## K2MgZnF6 [Fm-3m]
PBEsol results
formation energy: -2.93 eV per atom

## Sc8Zr2MgZn [I4/mmm]
MACE-MPA-0 (machine-learned potential) results
formation energy: -0.03 eV per atom

## In4NP3 [Cm]
vdW-DF-cx results
remark: doubtful: it includes the strain energy of another functional's geometry
formation energy: -0.09 eV per atom

## ScRhPt2 [P4/mmm]
HSE06 results
formation energy: -1.09 eV per atom

## HfAl2 [No. 65]
PBEsol results
formation energy: -0.44 eV per atom

## Y3Si [No. 221]
LDA results
formation energy: -0.34 eV per atom

## Ti2TaNbN4 [No. 139]
MACE-MPA-0 (machine-learned potential) results
formation energy: -1.37 eV per atom

## Nb2RuCu [No. 65]
SevenNet-0 (machine-learned potential) results
formation energy: 0.04 eV per atom

## AlBiSe2 [C2/c]
optB88-vdW results
remark: doubtful: it includes the strain energy of another functional's geometry
formation energy: -0.63 eV per atom

## GaAlTe2 [No. 187]
PET-OMAD-S+D3(BJ) (machine-learned potential) results
formation energy: -0.24 eV per atom

## WFe4 [I4/mmm]
PBEsol results
formation energy: 0.04 eV per atom

## RbNbTe3 [Cmc21]
BLYP results
remark: doubtful: it includes the strain energy of another functional's geometry
formation energy: -0.64 eV per atom

## ZrPtPdZn [No. 216]
PBEsol results
formation energy: -0.77 eV per atom

## TiNbCu [No. 129]
HSE06 results
remark: doubtful: it includes the strain energy of another functional's geometry
formation energy: -0.05 eV per atom

## Ca2Si3 [C2/m]
r2SCAN results
formation energy: -0.15 eV per atom

## ZrCo3Al2 [No. 123]
SevenNet-0 (machine-learned potential) results
formation energy: -0.47 eV per atom